Compound & Symmetry & System & Functional & Remark & Result \\
\hline
TiTaCSi & Pmm2 & on the lattice of TiVCSi & r2SCAN & - & mean distance to the nearest neighbour 2.209 Å; mean distance from the Ta site to its first shell of neighbours 2.174 Å \\
Al$_2$NP & No. 31 & - & r2SCAN & without LO-TO splitting & highest zone-center phonon frequency 636 cm⁻¹ \\
ZrSiNbN$_3$ & No. 156 & - & vdW-DF3-opt1 & - & volume 10.1 Å³ per atom \\
InAlAsBi & No. 59 & - & r²SCAN-L & doubtful: the cells may differ in a second way, such as a distortion that only some of them made, so their differences needn't come from the stated change & density of states within about 0.2 eV of the Fermi level 0.333 states/eV per atom \\
intermetallic FeNi$_2$Cu & No. 123 & - & PET-OMat-S (machine-learned potential) & - & shear modulus (Hill average) 73.71 GPa; Young's modulus (Hill average) 192.0 GPa; elastic constant C11 276.4 GPa; elastic constant C12 65.90 GPa; elastic constant C13 137.1 GPa; elastic constant C33 223.7 GPa \\
barium iron carbide BaFe$_2$C$_2$ & No. 139 & - & PBEsol & - & lowest optical phonon at the zone centre (negative if imaginary) 91.38 cm⁻¹ \\
zinc tungsten nitride ZnWN$_2$ & No. 186 & - & PBEsol & - & formation energy -0.45 eV per atom \\
intermetallic Cr$_4$Ga & No. 87 & - & HSE06 & - & formation energy 0.81 eV per atom \\
SrIr2Si2 & I4/mmm & - & PBEsol & - & density of states within about 0.2 eV of the Fermi level 0.277 states/eV per atom; shear modulus (Hill average) 93.51 GPa; Young's modulus (Hill average) 224.8 GPa; elastic constant C11 286.4 GPa; elastic constant C12 109.0 GPa; elastic constant C13 63.48 GPa \\
ordered Mg$_{0.75}$Cd$_{0.25}$Te$_{0.5}$S$_{0.5}$ & No. 35 & - & r2SCAN & - & mean distance from S to its 4 nearest neighbours 2.527 Å \\
B19 TiPt & - & under +3.38% shear between [100] and [010] & BEEF-vdW & - & density of states within about 0.2 eV of the Fermi level 1.098 states/eV per atom; mean Fermi velocity 3.176 10⁵ m/s; energy relative to the unstrained cell 3.650 meV/atom; shear stress 2.141 GPa \\
Zr$_3$S$_3$SeTe$_2$ & No. 157 & - & vdW-DF3-opt1 & - & density of states within about 0.2 eV of the Fermi level 0.148 states/eV per atom \\
Y$_2$Ni$_2$CSi$_2$ & No. 12 & P = 1.5 GPa & HSE06 & - & calculated band gap 0.00 eV \\
intermetallic NbAu & No. 123 & - & HSE06 & - & volume 17.3 Å³ per atom \\
NbW5Mo2 & I4/mmm & - & r2SCAN & - & resistivity at 300 K 4.6 μΩ cm \\
beta-platinic oxide & No. 58 & - & DD-r²SCANH & - & calculated smallest direct gap 1.336 eV \\